PSeCl in P3m1, no. 156, same cell size and shape as AsSeCl; DFT (LDA) (remark: without LO-TO splitting); top optical phonon 360 cm-1